Simulation summary

- cubic rubidium nickel trifluoride (#221): r²SCAN linear response, mean field T_N^MFA (linear response) 357 K
- KPd2F6 (R-3), transition: Néel: r²SCAN linear response T_N^MFA (linear response) 816 K, θCW (linear response) -688 K, energy width of the spin-wave dispersion from a linear-response (LR) calculation 400 meV, spin-wave speed c from linear-response exchange parameters 45.6 km/s
- CrSiO3 (Pmma), transition: Néel: r²SCAN linear response T_N^MFA (linear response) 368 K, θCW (linear response) -347 K, energy width of the spin-wave dispersion from a linear-response (LR) calculation 50 meV, spin-wave speed c from linear-response exchange parameters 21.1 km/s
- Ba₂TiReO₆ (#166), transition: Néel: PBE linear response, mean field T_N^MFA (linear response) 716 K
- NaMnAlAs₂ (#115): r²SCAN linear response, mean field T_N^MFA (linear response) 710 K
- Cs₃Co₂Fe₃O₁₀ (#18): r²SCAN linear response, mean field T_N^MFA (linear response) 2075 K
- CuMgO₂ (#51): r²SCAN linear response, mean field T_N^MFA (linear response) 410 K
- KFe₂Se₃ (#63), transition: Néel: r²SCAN linear response, mean field T_N^MFA (linear response) 1797 K
- RbLiMnTe2 (I-4m2): r²SCAN linear response, mean field T_N^MFA (linear response) 294 K
- KFeZnP₂ (#66): r²SCAN linear response, mean field T_N^MFA (linear response) 2127 K
- Fe2GeSe5 (C2), transition: Néel: r²SCAN linear response T_N^MFA (linear response) 1254 K, θCW (linear response) -1224 K, energy width of the spin-wave dispersion from a linear-response (LR) calculation 155 meV, spin-wave speed c from linear-response exchange parameters 74.0 km/s
- Nd2CrN2S (Pmmn): r²SCAN linear response, mean field T_N^MFA (linear response) 1039 K
- alpha-Sr2VO4 (I4/mmm), transition: Néel: r²SCAN linear response, mean field T_N^MFA (linear response) 248 K
- MnCl₂ (manganous chloride) (#136), transition: Néel: r²SCAN linear response, mean field T_N^MFA (linear response) 190 K
- CuMnGaS₃ (#8): r²SCAN linear response, mean field T_N^MFA (linear response) 235 K
- VPS₃ (vanadium phosphorus trisulfide) (#12), transition: Néel: r²SCAN linear response T_N^MFA (linear response) 905 K, θCW (linear response) -859 K, energy width of the spin-wave dispersion from a linear-response (LR) calculation 178 meV, spin-wave speed c from linear-response exchange parameters 66.2 km/s
- alpha-manganese monoselenide, transition: Néel: r²SCAN linear response, mean field T_N^MFA (linear response) 186 K
- CrO (chromous oxide) (#131), transition: Néel: r²SCAN linear response, mean field T_N^MFA (linear response) 787 K
- HgAl₂CrF₈ (#65), transition: Néel: r²SCAN linear response, mean field T_N^MFA (linear response) 381 K
- Ca₃Fe₂O₅Br₂ (#44): r²SCAN linear response, mean field T_N^MFA (linear response) 1249 K
- LuMoI₂Cl₄ (#51), transition: Néel: r²SCAN linear response, mean field T_N^MFA (linear response) 495 K
- Fe4AlCr3O12 (R32): r²SCAN linear response, mean field T_N^MFA (linear response) 1227 K
- RbMnP (#129): r²SCAN linear response, mean field T_N^MFA (linear response) 1179 K
- CsFeO₂ (#46), transition: Néel: r²SCAN linear response, mean field T_N^MFA (linear response) 1638 K
- K₂CuBr₂Cl₂ (#65): r²SCAN linear response, mean field T_N^MFA (linear response) 54 K
- LaBi₃Fe₄O₁₂ (#161): r²SCAN linear response, mean field T_N^MFA (linear response) 921 K
- Ni₇O₈ (#225), transition: Néel: r²SCAN linear response, mean field T_N^MFA (linear response) 552 K
- K₄MnO₃I₂ (#12), transition: Néel: r²SCAN linear response, mean field T_N^MFA (linear response) 609 K
- CsRbNi₂I₆ (#194), transition: Néel: r²SCAN linear response, mean field T_N^MFA (linear response) 423 K
- orthoferrite samarium ferrite: r²SCAN linear response, mean field T_N^MFA (linear response) 850 K
- Rb₃Pd₂PtF₉ (#164): r²SCAN linear response, mean field T_N^MFA (linear response) 1071 K
- SrRu2O6 (P-31m), transition: Néel: r²SCAN linear response, mean field T_N^MFA (linear response) 820 K